{"compound": "4-atom Rh cluster on CH3-terminated Si(111), with one CH3 per top-layer Si atom", "system": "minimum-energy configuration found, non-reacted with the surface", "method": "DFT (PBEsol)", "remark": "the same calculation in r2SCAN+rVV10 missed its lab check; rests on an intact structure that is metastable against reacting with the surface", "formation energy per metal atom (reference: bulk metal) [eV]": 3.18, "Eb/n relative to isolated gas-phase atoms (positive = bound) [eV]": 3.49}